First-principles data

## Ge1 S2 Se4 Sn2, 2D form
PBE+D3(BJ) results
remark: doubtful
ionization potential: 5.71 eV

## Al4 C2 Si1, (11-20)-oriented slab, about 7 Å thick (on the ordered crystal's own axes), with Sn for the outermost Si
r²SCAN results
ionization potential: 4.26 eV